DFT results

Calculations on CoPt$_7$ [No. 139] with DFT-PBEsol yield a ΔH$_f$ of 0.0 eV/atom.

With rMS-RPBEl, we obtain for VAu$_6$Cu [No. 123] (remark: doubtful: it includes the strain energy of another functional's geometry) a ΔH$_f$ of 0.0 eV/atom.